When the reaction O-H* + HfCp2Me2 → O-Hf(C5H5)Me2* + CpH (HfCp2Me2 = bis(cyclopentadienyl)dimethylhafnium) at a full inhibitor layer of trimethoxy(propyl)silane (bound by Si(nPr)(OMe)3 + H* → SiC5H13O2* + CH4O; 2.5 per nm²), less one molecule per cell, on amorphous HfO2 with 6.7 OH per nm² (1.19 nm² cell) is calculated with ωB97M-V//r²SCAN+rVV10 (remark: not checked against measurements; from a constrained structure, not a true saddle; one patch of a glass that a learned potential made), the transition-state level, with the zero of energy at the separated reactants is 1.94 eV, the E$_{a}$ from the adsorbed state is 3.13 eV and the ΔE$_{TS}$ = E$_{TS}$(with inhibitor) − E$_{TS}$(without inhibitor), best site on each surface is 1.89 eV.
We ran rev-vdW-DF2 on a 6-atom Ru cluster on α-cristobalite SiO2(101) with 4.9 F per nm² (lowest form found, unreacted with the surface) (remark: the same calculation in r2SCAN+rVV10 missed its lab check; rests on an intact structure that is metastable against reacting with the surface) and found that its E/atom above the bulk metal is 3.07 eV, its per-atom atomization energy of the supported cluster, to free atoms and the bare surface is 4.09 eV, its reaction energy for dissociation into adsorbed fragments of 4 and 2 atoms is 6.59 eV and its reaction energy for dissociation into adsorbed fragments of 3 and 3 atoms is 6.46 eV.
When the etch step *ReCl + *Cl → ReCl2(g) (the Re is an adatom, and takes Cl from the terrace) on Re(0001) with a terrace Cl coverage of 1.0 nm⁻² (periodic surface cell, 1.05 nm² in area) is calculated with r²SCAN+rVV10 (remark: not checked against measurements; a higher saddle may lie on the way), the activation energy is 0.90 eV and the barrier for the reverse step, starting from the adsorbed products is 0.63 eV.
We ran harmonic transition-state theory on optB88-vdW//rev-vdW-DF2 on the reaction Ti(NH2)(Cp)* → TiCp(NH)* + H* on N/Ti-terminated TiN(100) (remark: the same calculation in rev-vdW-DF2 missed its lab check on barriers) and found that its log10(k$_{f}$/s⁻¹) at 200 °C is 2.3, its log10(k$_{f}$/s⁻¹) at 300 °C is 4.1, its log10(k$_{f}$/s⁻¹) at 400 °C is 5.4 and its log10 of the reverse rate coefficient in s⁻¹ per surface site at 300 °C, for unit coverages of the reacting species is 7.3.
When the dissociation of adsorbed N(CH$_{3}$)$_{2}$ into adsorbed CH$_{3}$NCH$_{2}$ and H on the Al/Co-terminated CoAl(110) surface is calculated with rev-vdW-DF2 (remark: not checked against measurements), the reaction energy for separately adsorbed reactants and products is -0.84 eV.
When an O atom (bonded to 1 In, 1 Ga and 1 Zn; 3.67 Å from the defect) at an O vacancy (charge 0; the missing O was bonded to 2 In and 1 Ga; nearest metals In at 1.5 Å, In at 1.6 Å, Ga at 2.9 Å, Ga at 3.1 Å and In at 3.4 Å) in amorphous In-Ga-Zn-O (In:Ga:Zn = 3:1:2) is calculated with r2SCAN (remark: such values missed their lab check; a learned potential made the glass; it may ionize in a larger cell; includes a lasting rearrangement of the glass), the C_Q(¹⁷O) is 4.77 MHz and the asymmetry η$_{Q}$ of the quadrupole coupling tensor is 0.23.
When the band of the antisymmetric N-H stretch of NH2 bonded to Si (the lower in wavenumber of 2 such; one mode per cell) at the reacting site after the step N-H* + MoO2Cl2 → N-MoO2Cl* + HCl on Si(100)-(2×1) surface made up of H–Si–Si–NH$_{2}$ dimers with all NH$_{2}$ groups on one side of the row (computational cell 1.2 nm² in area) is calculated with PBEsol (remark: the product may have lower forms), the harmonic frequency is 3461 cm⁻¹.
When molecular N$_{2}$ at an interstitial site in a-InGaZnO$_{4}$ with a reduced density of 5.53 g/cm³ (void-adjacent site where it sits as molecular N$_{2}$ in charge state 0, neither N bonded to a metal, E$_{F}$ at the CBM, relative to N$_{2}$ gas) is calculated with DD-PBE0 (remark: a learned potential made the glass; not checked against measurements; without dispersion; one site in one model), the defect formation energy, q = 0 is 0.76 eV.
When the reaction [C4H9S]* + AlMe2(OiPr) → Me* + [C4H9S]AlMe(OiPr)* (AlMe2(OiPr) = isopropoxodimethylaluminium) at a full inhibitor layer of butanethiol (bound by BuSH → C4H9S* + ½ H2; 5.7 per nm²), less one molecule per cell, on Ru(0001) (clean surface) (1.57 nm² of surface per supercell) is calculated with optB88-vdW//r²SCAN+rVV10 (remark: not checked against measurements; the separated products may be too high), the reaction energy from the separated reactants to the separated products is 1.19 eV.
We ran rev-vdW-DF2//r²SCAN+rVV10 on the removal of one surface atom as NH3(g) on AlN(10-10), with one F on each top Al and one H on each top N, after adsorbing 4.3 HF per nm² (periodic surface cell, 0.93 nm² in area) (remark: not checked against measurements; a rebuilt layer, which a real surface needn't reach; an upper bound) and found that its lowest removal energy found among the sites, with any ligands supplied by the surface is 1.62 eV.
When a single F-for-O substitution in an amorphous oxide with cation composition In:Ga:Zn = 10:1:1 (at an O site originally bonded to In at 2.08 Å, Zn at 2.09 Å, In at 2.11 Å, In at 2.52 Å, Fermi level at the conduction band minimum, against ½F2 and ½O2) is calculated with HSE06 (remark: a learned potential made the glass; not checked against measurements; one site in one model; may include the glass's own relaxation; the ion has left its site, so it's more like an interstitial near a neutral vacancy), the defect formation energy, q = -1 is 0.45 eV.
We ran ωB97M-V//ωB97X-D3(BJ) on the gas-phase dissociation ScMe⁺ → Sc⁺ + CH3 (remark: not checked against measurements) and found that its ΔE of dissociation at 0 K is 2.61 eV.
We ran RPBE//rev-vdW-DF2 on the reaction CH3NH* → CH3N* + H* on Si-terminated C49-TiSi2(021) (axes a < c < b) and found that its forward activation barrier from the adsorbed reactant is 1.24 eV.
We ran optB88-vdW//rev-vdW-DF2 on the surface reaction SiHOH_ads → SiOH_ads + H_ads on single-crystal W(110) (remark: not checked against measurements) and found that its reaction energy for separately adsorbed reactants and products is -0.40 eV.
When dissociation of adsorbed Rh(C$_{2}$H$_{4}$) into Rh* and C$_{2}$H$_{4}$* on Rh(211) is calculated with optB88-vdW//rev-vdW-DF2 (remark: the same calculation in rev-vdW-DF2 missed its lab check; the saddle is mainly another motion than the bond's breaking), the forward activation barrier from the adsorbed reactant is 0.52 eV.
When the reaction RhH(PF3)4* + H* → Rh(PF3)4* + H2* on Si-terminated MnP-type RhSi(011) (axes b < a < c) is calculated with rev-vdW-DF2, the Rh–H distance in the transition state, breaking bond is 1.93 Å, the length of the forming H-H bond at the TS is 0.98 Å, the ν$_{imag}$ of the transition state (magnitude, slab frozen) is 112 cm⁻¹, the q$_{Bader}$(ads) at the TS is -0.35 e and the ZPE correction to E$_{a}$,fwd is -0.05 eV.
We ran r²SCAN ΔSCF on an O atom (of a hydroxyl; neighbours Zn at 1.95 Å (which has 4 O), In at 2.23 Å (5 O); H at 0.996 Å; 1.0 Å from the defect) at interstitial H (charge -1; as a hydroxyl; nearest metals Zn at 2.4 Å, Zn at 2.5 Å, In at 2.6 Å, Zn at 2.7 Å and In at 2.9 Å) in amorphous In-Zn oxide (In:Zn = 1:5) (remark: a learned potential made the glass; it may ionize in a larger cell; metals trap two of the electrons, and in HSE06 such forms are almost never as stable as charge +1; without the cell's charged background, about 0.2 eV higher per unit of positive charge) and found that its E$_{B}$(O 1s) − ⟨E$_{B}$(O 1s, defect-free film)⟩ is 0.10 eV.
We ran rev-vdW-DF2 on adsorbed CF$_{3}$ on Pt(111) and found that its shortest C-Pt distance (adsorbate C, surface Pt) is 2.03 Å and its F–C bond length in the adsorbate is 1.36 Å.
We ran transition-state theory on rev-vdW-DF2//r²SCAN+rVV10 on the reaction Ru(EtCp)2 → Ru(EtCp)* + EtCp* (Ru(EtCp)2 = bis(ethylcyclopentadienyl)ruthenium) at a full inhibitor layer of hexanethiol (bound by HexSH → C6H13S* + ½ H2; 6.1 per nm²) on Cu(111) (clean surface) (A = 1.48 nm², P = 10 Pa) (remark: not checked against measurements; from a constrained structure, not a true saddle; the inhibitors move aside, over an unknown barrier; with estimated vibrations) and found that its log10 of the surface reaction rate constant relative to the adsorbed state, k in s⁻¹, T = 250 °C is -99.8.
We ran rev-vdW-DF2 on solid C9H18N3O6Sb (SMILES CN(C)C(=O)[O][Sb]([O]C(=O)N(C)C)[O]C(=O)N(C)C) (molecular crystal, space group P21/c, 4 formula units per primitive cell) and found that its average Sb–O bond length is 2.102 Å, its closest intermolecular Sb···O contact is 2.63 Å, its closest intermolecular Sb···C contact is 3.37 Å and its closest intermolecular O···H contact is 2.36 Å.
When the transfer of one hydrogen atom from adsorbed CH$_{3}$CC to the Mo/N-terminated β-Mo$_{2}$N(001) surface to leave adsorbed CH$_{2}$CC is calculated with rev-vdW-DF2 (remark: this method missed its lab check), the forward activation barrier from the adsorbed reactant is 0.37 eV.
When the reaction cyclo[C(CHCH)CHCHCHCHCH]* → cyclo[C(CCH)CHCHCHCHCH]* + H* on Mo(110) is calculated with harmonic transition-state theory on RPBE//rev-vdW-DF2, the log10(k$_{f}$/s⁻¹) at 200 °C is 8.9, the log10(k$_{f}$/s⁻¹) at 300 °C is 9.7, the log10(k$_{f}$/s⁻¹) at 400 °C is 10.2 and the log10 of the reverse rate coefficient in s⁻¹ per surface site at 300 °C, for unit coverages of the reacting species is 3.1.
We ran r2SCAN on an O atom (bonded to 3 In and 1 Ga; 3.37 Å from the defect) at an O vacancy (charge +2; the missing O was bonded to 3 In and 1 Ga; nearest metals In at 2.1 Å, In at 2.5 Å, In at 2.5 Å, Ga at 2.8 Å and Ga at 3.7 Å) in amorphous In-Ga-Zn-O (In:Ga:Zn = 3:2:1) (remark: not checked against measurements; a learned potential made the glass; without the cell's charged background, about 0.2 eV higher per unit of positive charge; with the core hole its sign may differ) and found that its ΔE$_{B}$(O 1s, initial state) with respect to the pristine-film O average is 0.17 eV and its initial-state chemical shift of the O 1s XPS binding energy from the same atom's defect-free value is -0.25 eV.
When gaseous SiH2 (name: silylene) is calculated with ωB97X-D3(BJ), the ZPE is 0.323 eV.
When the replacement of H$_{2}$O in [GaF$_{3}$(H$_{2}$O)$_{3}$] by F⁻ to form [GaF$_{4}$(H$_{2}$O)$_{2}$]⁻ in aqueous solution is calculated with ωB97M-V/SMD//B3LYP-D4 with 12 explicit outer waters (remark: this method missed its lab check; the method's mean absolute error on like measurements is 1.8 log units), the lg K for complex formation at 25 °C is 2.0 and the Δ$_{r}$G° at 25 °C is -11.2 kJ mol⁻¹.
We ran RPBE on titanium tin carbide MAX phase (remark: not checked against measurements) and found that its product of bulk resistivity and electron mean free path for current along a, with constant mean free path is 10.7 ×10⁻¹⁶ Ω m², its ρλ along the c axis at constant λ is 28.8 ×10⁻¹⁶ Ω m² and its ρλ averaged over directions at constant λ is 13.6 ×10⁻¹⁶ Ω m².
We ran r²SCAN+rVV10 on the reaction N-H* + AlHMe2 → N-AlHMe* + CH4 (AlHMe2 = hydridodimethylaluminium) on amorphous Si3N4 with 4.3 NH2 and 4.3 NH per nm² (1.16 nm² cell) (remark: one patch of a glass that a learned potential made; the slab has a lower form) and found that its net Bader charge of the reacting Al atom at the TS is 2.41 e and its net Bader charge of the reacting C atom at the TS is -0.61 e.
We ran r2SCAN on an In atom (bonded to 5 O; 3.50 Å from the defect) at an O vacancy holding one H (charge +1; as H on metal; the missing O was bonded to 2 In, 1 Ga and 1 Zn; nearest metals Zn at 1.9 Å, In at 2.2 Å, Ga at 2.4 Å, In at 2.6 Å and Zn at 3.1 Å) in amorphous In-Ga-Zn-O (In:Ga:Zn = 2:1:2) (remark: not checked against measurements; a learned potential made the glass; without the cell's charged background, about 0.2 eV higher per unit of positive charge; with the core hole its sign may differ) and found that its ΔE$_{B}$(In 1s, initial state) with respect to the pristine-film In average is 0.18 eV and its initial-state chemical shift of the In 1s XPS binding energy from the same atom's defect-free value is 0.20 eV.
We ran DD-PBE0 on O at an interstitial site in amorphous In-Ga-Zn oxide (In:Ga:Zn = 1:2:1 at. ratio) (site where the defect of charge 0 relaxes into a peroxide species, one O with Ga and Zn neighbors at 1.97 and 2.06 Å, its partner with In neighbors at 2.15 and 2.16 Å) (remark: a learned potential made the glass; not checked against measurements, and a related check on crystals missed; one site in one model) and found that its transition level (0/2-) below E$_{c}$ is 1.26 eV and its transition level (0/2-) above E$_{v}$ is 2.55 eV.
We ran HSE06 ΔSCF on r²SCAN+rVV10 geometries on an O atom (in CO; bonded to C) of reacted Mo(CO)6 (split into C5MoO5 (on Ge) and CO (on Ge)) on bare Ge(100) in the p(2×2) buckled-dimer reconstruction (surface concentration Γ = 0.78 nm⁻²) (remark: its lab check passed, but had no case like this; other products may be lower; less sure, as electrons probably drifted into a level that the hole pulls down) and found that its BE(O 1s) relative to E$_{vac}$ of the surface prior to adsorption (single-line experimental calibration) is 538.50 eV.
When the reaction O-H* + HfCl4 → O-HfCl3* + HCl at a full inhibitor layer of 3-hexyne (bound by hexyne + H* → C6H11*; 2.7 per nm²) on a-TiO$_{2}$ slab with 4.1 surface OH per nm² (1.46 nm² of surface per supercell) is calculated with optB88-vdW//r²SCAN+rVV10 (remark: not checked against measurements; one patch of a glass that a learned potential made), the final-state energy with products adsorbed, relative to reactants at infinite separation is -1.11 eV.
When the aqueous cleavage of the Ga-O bond of Ga(OH)2(H2O)-OGa(OH)2(H2O) (a cluster model of Ga2O3) by acid hydrolysis with H3O⁺ (3 further explicit waters, etchant at 1 mol/L, hydrolysis) is calculated with LC-ωPBE-D3(BJ)/SMD//B3LYP-D4 (remark: this method missed its lab check; the metal has fewer neighbors than in many solids, so may react far more easily than its film; the metal may hold too few waters; ωB97M-V's barriers on metals are below measured ones; forms with a further bridge, which can be much lower, were left out), the Gibbs free energy barrier at 25 °C (largest rise from the reactants or any preceding minimum) is 33.5 kJ mol⁻¹ and the log10 of the Eyring rate constant per bond (s⁻¹) at 25 °C and 1 M etchant is 6.9.